Formula & Symmetry & Method & Volume [Å³/atom] \\
\hline
rhombohedral NiLa$_{2}$NaO$_{6}$ & R$\bar{3}$ & r2SCAN+U & 12.2 \\